Simulation summary

DFT (PBEsol) gives CaMgLa2O5 (space group Immm) a formation energy of -3.0 eV per atom.
hybrid DFT (HSE06) predicts that rhombohedral Cs<sub>3</sub>In<sub>3</sub>Sb<sub>2</sub> (space group R-3m) (remark: doubtful: it includes the strain energy of another functional's geometry) has a formation energy of -0.1 eV per atom.
DFT (r2SCAN) predicts that monoclinic Ti<sub>2</sub>WAl<sub>2</sub> (space group C2/m) has a formation energy of -0.3 eV per atom.
DFT-LDA gives CaSn2Bi2 (space group P63/mmc) a formation energy of -0.2 eV per atom.
SevenNet-l3i5 (machine-learned potential) gives hexagonal Au<sub>5</sub>Cd (space group P-62m) a formation energy of -0.1 eV per atom.
MS-PBEl gives NpSb (space group Fm-3m) a formation energy of 0.1 eV per atom.
hybrid DFT (HSE06) predicts that HfPd2NiGe2 (space group P-4m2) (remark: doubtful: it includes the strain energy of another functional's geometry) has a formation energy of -0.4 eV per atom.
mBEEF gives cubic Pb<sub>2</sub>ErSbO<sub>6</sub> (space group Fm-3m) a formation energy of -1.9 eV per atom.
optB88-vdW predicts that trigonal Ti<sub>2</sub>Ni<sub>4</sub>ZnAl (space group P-3m1) has a formation energy of -0.5 eV per atom.
PET-OMat-S (machine-learned potential) predicts that orthorhombic Pt<sub>6</sub>Ni<sub>5</sub>Si (space group Cmmm) has a formation energy of -0.2 eV per atom.
DFT (r2SCAN) gives tetragonal CaCu<sub>6</sub>As<sub>2</sub> (space group P4/mmm) a formation energy of -0.3 eV per atom.
DFT (r2SCAN) gives SrHfSb2 (space group R-3m) a formation energy of -0.9 eV per atom.